[r²SCAN] RbNaNiAs2 in Cmcm: mean Bader charge (Rb) = 0.74 e, mean Bader charge (Na) = 0.83 e, mean Bader charge (Ni) = -0.06 e, mean Bader charge (As) = -0.76 e
[r2SCAN+rVV10] monoclinic TiY2Tl2S6 in C2/m: mean Bader charge (Tl) = 0.65 e, mean Bader charge (Y) = 2.00 e, mean Bader charge (Ti) = 1.91 e, mean Bader charge (S) = -1.20 e
[r2SCAN+U] triclinic FeCuP2O7 in P1: mean Bader charge (Cu) = 1.21 e, mean Bader charge (Fe) = 1.70 e, mean Bader charge (P) = 3.90 e, mean Bader charge (O) = -1.53 e
[r2SCAN+U] monoclinic CuLi2Br4 in C2/m: mean Bader charge (Li) = 0.91 e, mean Bader charge (Cu) = 0.83 e, mean Bader charge (Br) = -0.66 e
[r2SCAN+rVV10] tetragonal SrRaCl4 in P4/mmm: mean Bader charge (Ra) = 1.65 e, mean Bader charge (Sr) = 1.67 e, mean Bader charge (Cl) = -0.83 e
[r²SCAN] tetragonal Al2CO (aluminum monoxycarbide) in I-42d: mean Bader charge (Al) = 2.42 e, mean Bader charge (C) = -3.03 e, mean Bader charge (O) = -1.81 e
[r2SCAN+rVV10] orthorhombic ordered CaSe0.8S0.2 in Immm: mean Bader charge (Ca) = 1.50 e, mean Bader charge (Se) = -1.49 e, mean Bader charge (S) = -1.53 e
[r2SCAN+rVV10] orthorhombic Bi2PdBa in Cmcm: mean Bader charge (Ba) = 1.28 e, mean Bader charge (Pd) = -0.64 e, mean Bader charge (Bi) = -0.32 e
[r2SCAN+rVV10] orthorhombic Sr2GeSe4 in Ama2: mean Bader charge (Sr) = 1.53 e, mean Bader charge (Ge) = 1.01 e, mean Bader charge (Se) = -1.02 e
[r²SCAN] orthorhombic In2CuIr in Amm2: mean Bader charge (Ir) = -1.03 e, mean Bader charge (Cu) = -0.20 e, mean Bader charge (In) = 0.62 e
[r²SCAN] monoclinic Sn3Pd4Y in Pm: mean Bader charge (Y) = 1.76 e, mean Bader charge (Pd) = -0.74 e, mean Bader charge (Sn) = 0.41 e
[r²SCAN] hexagonal SnGaSc4C2 in P-6m2: mean Bader charge (Sc) = 1.65 e, mean Bader charge (Ga) = -1.19 e, mean Bader charge (Sn) = -0.99 e, mean Bader charge (C) = -2.22 e
[r2SCAN+U] monoclinic CuY2Ge2O8 in Cm: mean Bader charge (Y) = 2.30 e, mean Bader charge (Cu) = 1.17 e, mean Bader charge (Ge) = 2.46 e, mean Bader charge (O) = -1.34 e
[r2SCAN+rVV10] Y8GeP3Te4 in R-3m: mean Bader charge (Y) = 1.75 e, mean Bader charge (Ge) = -2.16 e, mean Bader charge (P) = -2.05 e, mean Bader charge (Te) = -1.41 e
[r2SCAN+rVV10] monoclinic BaAgKCl4 in P21/m: mean Bader charge (K) = 0.87 e, mean Bader charge (Ag) = 0.49 e, mean Bader charge (Ba) = 1.60 e, mean Bader charge (Cl) = -0.74 e
[r²SCAN] orthorhombic HfCuNaTe2S in Cmcm: mean Bader charge (Na) = 0.88 e, mean Bader charge (Cu) = 0.31 e, mean Bader charge (Hf) = 1.96 e, mean Bader charge (Te) = -0.97 e, mean Bader charge (S) = -1.21 e
[r2SCAN+rVV10] C6H14Mn2N2O10P2 in P21/c: mean Bader charge (N) = -1.15 e, mean Bader charge (H) = 0.12 e, mean Bader charge (Mn) = 1.59 e, mean Bader charge (C) = 0.77 e, mean Bader charge (P) = 3.66 e, mean Bader charge (O) = -1.45 e
[r2SCAN+U] monoclinic Mo3TlO8 in C2/m: mean Bader charge (Tl) = 0.88 e, mean Bader charge (Mo) = 2.55 e, mean Bader charge (O) = -1.07 e
[r²SCAN] rhombohedral AgPdMgSr in R3m: mean Bader charge (Sr) = 1.37 e, mean Bader charge (Mg) = 1.41 e, mean Bader charge (Pd) = -1.67 e, mean Bader charge (Ag) = -1.11 e
[r²SCAN] rhombohedral GaZn16Mg2 in R3m: mean Bader charge (Mg) = 1.60 e, mean Bader charge (Zn) = -0.19 e, mean Bader charge (Ga) = -0.22 e
[r²SCAN] tetragonal Ag2RhMg in P4/mmm: mean Bader charge (Mg) = 1.59 e, mean Bader charge (Rh) = -0.88 e, mean Bader charge (Ag) = -0.36 e
[r²SCAN] tetragonal PdIrLa2P2O2 in P-4m2: mean Bader charge (La) = 2.01 e, mean Bader charge (Ir) = -0.44 e, mean Bader charge (Pd) = -0.15 e, mean Bader charge (P) = -0.37 e, mean Bader charge (O) = -1.35 e
[r2SCAN+U] trigonal Rh2FeSr4O9 in P321: mean Bader charge (Sr) = 1.62 e, mean Bader charge (Fe) = 1.78 e, mean Bader charge (Rh) = 1.37 e, mean Bader charge (O) = -1.22 e
[r²SCAN] BaSr2F8 in Immm: mean Bader charge (Ba) = 1.74 e, mean Bader charge (Sr) = 1.74 e, mean Bader charge (F) = -0.65 e
[r2SCAN+rVV10] monoclinic ordered Cs1.5Na0.5US3 in C2/m: mean Bader charge (Cs) = 0.79 e, mean Bader charge (Na) = 0.87 e, mean Bader charge (U) = 2.11 e, mean Bader charge (S) = -1.24 e
[r²SCAN] monoclinic CuCoLa in P21/c: mean Bader charge (La) = 1.25 e, mean Bader charge (Co) = -0.64 e, mean Bader charge (Cu) = -0.62 e
[r²SCAN] monoclinic Zn3Rh2Ba2 in C2/m: mean Bader charge (Ba) = 1.10 e, mean Bader charge (Rh) = -1.01 e, mean Bader charge (Zn) = -0.06 e
[r²SCAN] tetragonal ZnRu4Ta3 in P4/mmm: mean Bader charge (Ta) = 1.29 e, mean Bader charge (Ru) = -1.04 e, mean Bader charge (Zn) = 0.28 e
[r²SCAN] monoclinic Pt4Sr3Ge2 in C2/m: mean Bader charge (Sr) = 1.42 e, mean Bader charge (Pt) = -1.13 e, mean Bader charge (Ge) = 0.14 e
[r²SCAN] Ca2BiO2(AsO4) in Cmc21: mean Bader charge (Ca) = 1.63 e, mean Bader charge (Bi) = 1.89 e, mean Bader charge (As) = 2.77 e, mean Bader charge (O) = -1.32 e
[r²SCAN] orthorhombic PtIrFeTa in Pmmm: mean Bader charge (Ta) = 1.59 e, mean Bader charge (Fe) = 0.40 e, mean Bader charge (Ir) = -0.95 e, mean Bader charge (Pt) = -1.04 e
[r²SCAN] orthorhombic Pd3IrY4 in Pmm2: mean Bader charge (Y) = 1.66 e, mean Bader charge (Ir) = -2.01 e, mean Bader charge (Pd) = -1.54 e